Within DFT (r2SCAN), Cd5Hg2STe6 (Cm) (-1.2% biaxial strain in the (001) plane) is found to have an energy relative to the unstrained structure of 1.744 meV atom⁻¹ and a mean biaxial stress (tension positive) of -0.627 GPa.

Au2CdGeS4 (No. 31) (-0.8% biaxial strain in the (100) plane) was studied in PET-OMat-S (machine-learned potential), where its energy relative to the unstrained structure equals 0.309 meV atom⁻¹ and its mean biaxial stress (tension positive) equals -0.226 GPa.

HgInTeI (No. 156) (+1.6% biaxial strain in the (0001) plane, other dimensions held) was studied in DFT (LDA), where its energy relative to the unstrained structure equals 3.282 meV atom⁻¹ and its mean biaxial stress (tension positive) equals 0.936 GPa.

LaYO3 (lanthanum yttriate) (No. 148) (-1.5% biaxial strain in the (11-20) plane) was studied in PET-MAD-S 1.6 (machine-learned potential), where its energy relative to the unstrained structure equals 3.960 meV atom⁻¹ and its mean biaxial stress (tension positive) equals -2.700 GPa.